formula  functional  remark  thermochemical onset at 0 K [eV]
gas-phase dissociative electron attachment e⁻ + SiBr(NMe2)3 → Si(NMe2)3 + Br⁻  ωB97M-V//ωB97X-D3(BJ)  not checked against measurements  1.18